Computed values

Within transition-state theory on optB88-vdW//r2SCAN+rVV10, the reaction O-H* + HfCp2Me2 → O-Hf(C5H5)2Me* + CH4 (HfCp2Me2 = bis(cyclopentadienyl)dimethylhafnium) on methylated amorphous SiO$_{2}$ with 2.8 Si-CH$_{3}$/nm² and 1.4 OH/nm² (model of SiOCH) (1.45 nm² cell, gas at 10 Pa) (remark: r2SCAN+rVV10 missed its lab check on sticking probabilities; one patch of a glass that a learned potential made; the slab may have a lower form) is found to have an Arrhenius activation energy at 250 °C, relative to the adsorbed state of 0.35 eV, a log10 of the forward rate constant from the adsorbed state (s⁻¹) at 250 °C of 7.7, a base-10 logarithm of the reverse rate coefficient in s⁻¹ at 250 °C of -14.4 and a base-10 logarithm of the reactive sticking coefficient, 250 °C of -2.4.